{"compound": "CdBaPF", "space_group": "No. 129", "method": "SevenNet-0 (machine-learned potential)", "atomic volume [Å^3/atom]": 23.2}